First-principles data

crystal, system, functional, QTAIM atomic charge of Lu in the ground state [e]
m-hafnium(IV) oxide, "Li_i–Lu_Hf pair, charge 0, atom: Lu with 7 O at 2.20 to 2.31 Å and 1 Li at 2.59 Å, part of the defect", r²SCAN, 2.18